Calculated properties

* strontium nickel copper arsenide Sr2NiCuAs2 (space group P-6m2), neutral C at an interstitial site (C_i), 24-atom host supercell: HSE12s (remark: doubtful) electronic density of states near the Fermi level (within about 0.4 eV) 0.194 states/eV per atom
* Ag6BiPSe8 (space group F-43m): r2SCAN meta-GGA electronic density of states near the Fermi level (within about 0.4 eV) 0.459 states/eV per atom, alloy formation enthalpy from the P-43m parent compounds Ag3BiSe4 and Ag3PSe4 27.21 meV atom⁻¹
* V2Nb3C2N3 (space group P3m1), Zr substituting for Nb (Zr_Nb) (site 1 of 3), site fraction 1/12: r2SCAN+SOC electronic density of states near the Fermi level (within about 0.4 eV) 0.523 states/eV per atom
* Fe9Al2In10 intermetallic (space group C2): r2SCAN meta-GGA electronic density of states near the Fermi level (within about 0.4 eV) 0.416 states/eV per atom, near-E_F spin polarization -28.51 %, max. atomic spin moment m_s 2.839 μ_B, alloy formation enthalpy from the C2/m parent compounds Fe3Al4 and Fe3In4 24.16 meV atom⁻¹
* titanium manganese telluride TiMnTe8 (space group P422): HSE06 hybrid DFT (remark: doubtful: it relaxed to a cell whose proportions differ from the given one's by over 8%) electronic density of states near the Fermi level (within about 0.4 eV) 0.313 states/eV per atom, near-E_F spin polarization 17.34 %, max. atomic spin moment m_s 4.549 μ_B
* indium bismuthide (InBi) (space group I4/m): r2SCAN+D3(BJ) electronic density of states near the Fermi level (within about 0.4 eV) 0.493 states/eV per atom
* Sc4RuIr3 intermetallic (space group I4/mmm): HSE12 electronic density of states near the Fermi level (within about 0.4 eV) 0.235 states/eV per atom
* TaNi5 intermetallic (space group Cmmm): r2SCAN meta-GGA electronic density of states near the Fermi level (within about 0.4 eV) 0.871 states/eV per atom